Relaxed structures from a DFT study of Al(CH3CH(CH2)CH3) adsorbed on Al-terminated NiAl(100)

They can include metastable forms and reference structures, such as a clean host or a free molecule. Learned potentials proposed many of the starting structures, and made any amorphous part.

A slab (Al49C4H9Ni36), relaxed in rev-vdW-DF2 with the first 48 atoms held:
98
Lattice="10.3862 0 0 -3.9947 9.5872 0 0 0 27.5" pbc="T T F"
Al 1.997 0.4 6
Al 5.992 1.198 6
Al -0.399 1.997 6
Al 3.595 2.796 6
Al 7.59 3.595 6
Al 1.198 4.394 6
Al 5.193 5.193 6
Al -1.198 5.992 6
Al 2.796 6.791 6
Al 6.791 7.59 6
Al 0.399 8.389 6
Al 4.394 9.188 6
Ni 0 0 7.44
Ni 3.995 0.799 7.44
Ni 7.989 1.598 7.44
Ni 1.598 2.397 7.44
Ni 5.593 3.196 7.44
Ni -0.799 3.995 7.44
Ni 3.196 4.794 7.44
Ni 7.19 5.593 7.44
Ni 0.799 6.392 7.44
Ni 4.794 7.19 7.44
Ni -1.598 7.989 7.44
Ni 2.397 8.788 7.44
Al 1.997 0.4 8.881
Al 5.992 1.198 8.881
Al -0.399 1.997 8.881
Al 3.595 2.796 8.881
Al 7.59 3.595 8.881
Al 1.198 4.394 8.881
Al 5.193 5.193 8.881
Al -1.198 5.992 8.881
Al 2.796 6.791 8.881
Al 6.791 7.59 8.881
Al 0.399 8.389 8.881
Al 4.394 9.188 8.881
Ni 0 0 10.321
Ni 3.995 0.799 10.321
Ni 7.989 1.598 10.321
Ni 1.598 2.397 10.321
Ni 5.593 3.196 10.321
Ni -0.799 3.995 10.321
Ni 3.196 4.794 10.321
Ni 7.19 5.593 10.321
Ni 0.799 6.392 10.321
Ni 4.794 7.19 10.321
Ni -1.598 7.989 10.321
Ni 2.397 8.788 10.321
Al 1.978 0.427 11.769
Al 5.988 1.179 11.766
Al -0.408 2.022 11.797
Al 3.579 2.785 11.766
Al 7.605 3.606 11.766
Al 1.205 4.372 11.798
Al 5.197 5.212 11.767
Al -1.182 5.966 11.769
Al 2.821 6.793 11.799
Al 6.761 7.596 11.771
Al 0.434 8.383 11.766
Al 4.369 9.184 11.798
Ni -1.587 7.992 13.025
Ni 10.382 0.005 13.214
Ni 3.972 0.764 13.191
Ni 7.926 1.639 13.229
Ni 5.592 3.193 13.177
Ni 3.256 4.75 13.229
Ni 7.21 5.62 13.193
Ni 0.797 6.395 13.215
Ni 1.587 2.347 13.355
Ni -0.792 4.048 13.355
Ni 4.839 7.218 13.362
Ni 2.349 8.759 13.36
Al 5.94 1.215 14.614
Al -0.452 1.979 14.632
Al 3.628 2.754 14.613
Al 7.554 3.633 14.616
Al 1.246 4.416 14.63
Al 5.241 5.174 14.614
Al 2.797 6.735 14.633
Al 4.392 9.242 14.63
Al 2.007 0.323 14.713
Al -1.212 6.07 14.713
Al 6.876 7.611 14.692
Al 0.321 8.371 14.725
Al -1.61 7.989 16.55
H 6.692 6.156 17.709
H 6.09 8.681 17.717
C -1.684 7.971 18.546
C 6.867 6.232 18.798
C 6.277 8.682 18.806
H -0.923 7.245 18.886
H -1.339 8.963 18.888
H 0.206 0.111 19.085
H 7.619 5.472 19.065
C -3.05 7.64 19.174
H 5.924 5.973 19.305
H 5.319 8.475 19.308
H -2.931 7.665 20.275

A slab (Al49C4H9Ni36), relaxed in rev-vdW-DF2 with the first 48 atoms held:
98
Lattice="10.3862 0 0 -3.9947 9.5872 0 0 0 27.5" pbc="T T F"
Al 1.997 0.4 6
Al 5.992 1.198 6
Al -0.399 1.997 6
Al 3.595 2.796 6
Al 7.59 3.595 6
Al 1.198 4.394 6
Al 5.193 5.193 6
Al -1.198 5.992 6
Al 2.796 6.791 6
Al 6.791 7.59 6
Al 0.399 8.389 6
Al 4.394 9.188 6
Ni 0 0 7.44
Ni 3.995 0.799 7.44
Ni 7.989 1.598 7.44
Ni 1.598 2.397 7.44
Ni 5.593 3.196 7.44
Ni -0.799 3.995 7.44
Ni 3.196 4.794 7.44
Ni 7.19 5.593 7.44
Ni 0.799 6.392 7.44
Ni 4.794 7.19 7.44
Ni -1.598 7.989 7.44
Ni 2.397 8.788 7.44
Al 1.997 0.4 8.881
Al 5.992 1.198 8.881
Al -0.399 1.997 8.881
Al 3.595 2.796 8.881
Al 7.59 3.595 8.881
Al 1.198 4.394 8.881
Al 5.193 5.193 8.881
Al -1.198 5.992 8.881
Al 2.796 6.791 8.881
Al 6.791 7.59 8.881
Al 0.399 8.389 8.881
Al 4.394 9.188 8.881
Ni 0 0 10.321
Ni 3.995 0.799 10.321
Ni 7.989 1.598 10.321
Ni 1.598 2.397 10.321
Ni 5.593 3.196 10.321
Ni -0.799 3.995 10.321
Ni 3.196 4.794 10.321
Ni 7.19 5.593 10.321
Ni 0.799 6.392 10.321
Ni 4.794 7.19 10.321
Ni -1.598 7.989 10.321
Ni 2.397 8.788 10.321
Al 1.993 0.38 11.766
Al 5.984 1.222 11.799
Al -0.416 1.986 11.766
Al 3.612 2.807 11.767
Al 7.596 3.571 11.798
Al 1.202 4.412 11.766
Al 5.21 5.168 11.771
Al -1.173 5.994 11.798
Al 2.765 6.796 11.769
Al 6.823 7.583 11.769
Al 0.376 8.387 11.798
Al 4.376 9.217 11.767
Ni 4.793 7.201 13.025
Ni 3.932 0.838 13.229
Ni 1.596 2.395 13.178
Ni -0.737 3.952 13.229
Ni 3.213 4.823 13.194
Ni 7.195 5.591 13.215
Ni 2.4 8.789 13.214
Ni 6.368 9.553 13.191
Ni 7.981 1.543 13.36
Ni 5.6 3.249 13.362
Ni 0.845 6.418 13.356
Ni -1.641 7.96 13.356
Al 1.946 0.414 14.614
Al 5.94 1.178 14.633
Al -0.365 1.956 14.614
Al 3.559 2.834 14.615
Al 7.641 3.614 14.631
Al 1.247 4.376 14.616
Al -1.196 5.937 14.633
Al 0.401 8.442 14.63
Al 5.179 5.28 14.696
Al 2.873 6.809 14.712
Al 6.716 7.57 14.715
Al 4.407 9.109 14.724
Al 4.794 7.182 16.551
H 3.767 4.615 17.73
H 6.347 4.899 17.76
C 4.79 7.127 18.548
C 3.768 4.817 18.817
C 6.274 5.087 18.847
H 3.848 7.603 18.876
H 5.606 7.79 18.888
H 2.797 5.271 19.07
H 7.12 5.735 19.127
C 4.932 5.737 19.194
H 3.839 3.848 19.335
H 6.398 4.121 19.36
H 4.905 5.87 20.294

A slab (Al49C4H9Ni36), relaxed in rev-vdW-DF2 with the first 48 atoms held:
98
Lattice="10.3862 0 0 -3.9947 9.5872 0 0 0 27.5" pbc="T T F"
Al 1.997 0.4 6
Al 5.992 1.198 6
Al -0.399 1.997 6
Al 3.595 2.796 6
Al 7.59 3.595 6
Al 1.198 4.394 6
Al 5.193 5.193 6
Al -1.198 5.992 6
Al 2.796 6.791 6
Al 6.791 7.59 6
Al 0.399 8.389 6
Al 4.394 9.188 6
Ni 0 0 7.44
Ni 3.995 0.799 7.44
Ni 7.989 1.598 7.44
Ni 1.598 2.397 7.44
Ni 5.593 3.196 7.44
Ni -0.799 3.995 7.44
Ni 3.196 4.794 7.44
Ni 7.19 5.593 7.44
Ni 0.799 6.392 7.44
Ni 4.794 7.19 7.44
Ni -1.598 7.989 7.44
Ni 2.397 8.788 7.44
Al 1.997 0.4 8.881
Al 5.992 1.198 8.881
Al -0.399 1.997 8.881
Al 3.595 2.796 8.881
Al 7.59 3.595 8.881
Al 1.198 4.394 8.881
Al 5.193 5.193 8.881
Al -1.198 5.992 8.881
Al 2.796 6.791 8.881
Al 6.791 7.59 8.881
Al 0.399 8.389 8.881
Al 4.394 9.188 8.881
Ni 0 0 10.321
Ni 3.995 0.799 10.321
Ni 7.989 1.598 10.321
Ni 1.598 2.397 10.321
Ni 5.593 3.196 10.321
Ni -0.799 3.995 10.321
Ni 3.196 4.794 10.321
Ni 7.19 5.593 10.321
Ni 0.799 6.392 10.321
Ni 4.794 7.19 10.321
Ni -1.598 7.989 10.321
Ni 2.397 8.788 10.321
Al 1.972 0.398 11.799
Al 5.976 1.225 11.769
Al -0.403 1.978 11.767
Al 3.588 2.819 11.798
Al 7.575 3.585 11.766
Al 1.215 4.406 11.766
Al 5.201 5.169 11.798
Al -1.194 6.012 11.766
Al 2.815 6.764 11.769
Al 6.815 7.593 11.799
Al 0.365 8.394 11.767
Al 4.424 9.182 11.771
Ni 2.388 8.785 13.025
Ni 3.995 0.797 13.213
Ni 7.969 1.571 13.193
Ni 1.537 2.44 13.23
Ni -0.798 3.997 13.178
Ni 7.254 5.552 13.229
Ni 0.821 6.426 13.191
Ni 4.796 7.187 13.215
Ni 5.586 3.144 13.355
Ni 3.206 4.845 13.356
Ni -1.551 8.018 13.359
Ni 6.345 9.56 13.362
Al 1.996 0.455 14.632
Al -0.448 2.016 14.615
Al 3.547 2.775 14.63
Al 7.625 3.558 14.616
Al 1.165 4.436 14.613
Al 5.245 5.212 14.633
Al -1.147 5.976 14.614
Al 6.793 7.535 14.631
Al 6.004 1.12 14.711
Al 2.785 6.868 14.715
Al 0.477 8.407 14.723
Al 4.308 9.168 14.697
Al 2.403 8.792 16.551
H 8.34 1.166 17.744
H 5.106 8.274 17.785
C 2.436 8.82 18.548
C 8.144 1.086 18.829
H 2.148 7.808 18.886
C 4.894 8.266 18.869
H 1.622 9.496 18.867
H 7.339 1.798 19.072
H 4.631 7.234 19.148
C 3.763 9.241 19.205
H 9.056 1.408 19.356
H 5.825 8.536 19.392
H 3.62 9.215 20.304

A slab (Al49C4H9Ni36), relaxed in rev-vdW-DF2 with the first 48 atoms held:
98
Lattice="10.3862 0 0 -3.9947 9.5872 0 0 0 27.5" pbc="T T F"
Al 1.997 0.4 6
Al 5.992 1.198 6
Al -0.399 1.997 6
Al 3.595 2.796 6
Al 7.59 3.595 6
Al 1.198 4.394 6
Al 5.193 5.193 6
Al -1.198 5.992 6
Al 2.796 6.791 6
Al 6.791 7.59 6
Al 0.399 8.389 6
Al 4.394 9.188 6
Ni 0 0 7.44
Ni 3.995 0.799 7.44
Ni 7.989 1.598 7.44
Ni 1.598 2.397 7.44
Ni 5.593 3.196 7.44
Ni -0.799 3.995 7.44
Ni 3.196 4.794 7.44
Ni 7.19 5.593 7.44
Ni 0.799 6.392 7.44
Ni 4.794 7.19 7.44
Ni -1.598 7.989 7.44
Ni 2.397 8.788 7.44
Al 1.997 0.4 8.881
Al 5.992 1.198 8.881
Al -0.399 1.997 8.881
Al 3.595 2.796 8.881
Al 7.59 3.595 8.881
Al 1.198 4.394 8.881
Al 5.193 5.193 8.881
Al -1.198 5.992 8.881
Al 2.796 6.791 8.881
Al 6.791 7.59 8.881
Al 0.399 8.389 8.881
Al 4.394 9.188 8.881
Ni 0 0 10.321
Ni 3.995 0.799 10.321
Ni 7.989 1.598 10.321
Ni 1.598 2.397 10.321
Ni 5.593 3.196 10.321
Ni -0.799 3.995 10.321
Ni 3.196 4.794 10.321
Ni 7.19 5.593 10.321
Ni 0.799 6.392 10.321
Ni 4.794 7.19 10.321
Ni -1.598 7.989 10.321
Ni 2.397 8.788 10.321
Al 2.014 0.373 11.768
Al 6.017 1.2 11.8
Al -0.429 2.004 11.771
Al 3.63 2.791 11.766
Al 7.565 3.592 11.798
Al 1.179 4.421 11.769
Al 5.19 5.173 11.766
Al -1.207 6.017 11.797
Al 2.78 6.78 11.766
Al 6.807 7.6 11.766
Al 0.406 8.367 11.798
Al 4.398 9.207 11.767
Ni 1.609 2.398 13.025
Ni 0.021 0.028 13.192
Ni 3.991 0.803 13.216
Ni -0.805 4.001 13.215
Ni 3.175 4.76 13.189
Ni 7.127 5.634 13.23
Ni 4.794 7.188 13.177
Ni 2.457 8.745 13.229
Ni 8.034 1.625 13.362
Ni 5.544 3.166 13.36
Ni 0.789 6.343 13.354
Ni -1.591 8.044 13.356
Al 5.992 1.142 14.633
Al 7.587 3.65 14.63
Al 5.141 5.209 14.614
Al -1.25 5.976 14.631
Al 2.829 6.749 14.613
Al 6.755 7.629 14.617
Al 0.448 8.411 14.63
Al 4.443 9.169 14.614
Al 1.982 0.478 14.717
Al -0.314 2.019 14.692
Al 3.517 2.78 14.725
Al 1.209 4.319 14.709
Al 1.585 2.401 16.55
H 9.691 0.828 17.746
H -1.013 3.4 17.673
C 1.501 2.425 18.546
C 9.866 0.916 18.834
C -0.829 3.416 18.763
H 2.169 1.623 18.908
H 1.961 3.378 18.867
H -0.395 4.398 19.01
H 0.138 0.085 19.133
C 0.103 2.273 19.171
H 8.896 0.782 19.338
H 8.581 3.337 19.266
H 0.218 2.318 20.273
